First-principles data

crystal; space group; case; functional; remark; result
InGaZnO4; P2/m; vacancy of Ga, Ga and Zn ordered in rows, charge 0, spin 1/2, about C1 symmetry, nucleus: In with 6 O at 2.13 to 2.22 Å, 4.74 Å from the atom with the most spin; PBEsol on HSE06 geometries; "the state is in doubt; the sign means little, as η is near 1"; quadrupole coupling eQVzz/h of ¹¹⁵In 144 MHz
bixbyite In2O3; Ia-3; S on O's site, charge +1, spin 1/2, about C1 symmetry, nucleus: In with 5 O at 2.09 to 2.22 Å and 1 S at 2.81 Å, 2.81 Å from the atom with the most spin; DD-PBE0 on HSE06 geometries; this charge is never the stable one; "quadrupole coupling eQVzz/h of ¹¹⁵In -129 MHz; net spin on the atom (in its Voronoi cell) 0.018 electrons"